Calculated properties

oxygen vacancy near the a-SiO2/a-InGaZnO4 interface (model 2) (1.8 Å into the amorphous SiO2 from interface 1, total charge 0, reaction: Si-Si + H2O → Si-OH + H-Si) was studied in DFT-HSE06 (remark: one path at one site in one model; the bonds that change differ from those named; may include a change elsewhere in the stack; not checked against measurements), where its ΔE = E_final − E_initial equals -2.18 eV.